DFT results

compound & system & theory & remark & result \\
\hline
amorphous In-Zn oxide (In:Zn = 1:3) & In atom (with a share of the trapped electrons; neighbours O at 2.14, 2.17, 2.19 and 2.36 Å; nearest metal Zn at 2.94 Å; 1.86 Å from the defect) at an O vacancy (charge 0; the missing O was bonded to 1 In and 3 Zn; nearest metals Zn at 1.6 Å, Zn at 1.8 Å, In at 1.9 Å, Zn at 3.1 Å and Zn at 3.2 Å) & HSE06 on r2SCAN geometries & such values missed their lab check, which had only other elements; a learned potential made the glass; it may ionize in a larger cell & indium-115 quadrupolar coupling C_Q -222 MHz; η_Q 0.20 \\
formation of Hacac* and Co(acac)* from Co(acac)2* and H* on Co(0001) & Hacac: acetylacetone (enol), acac: acetylacetonate & rev-vdW-DF2 & this method missed its lab check; only an estimate, as no saddle converged & E_act vs. separately adsorbed reactants 1.63 eV \\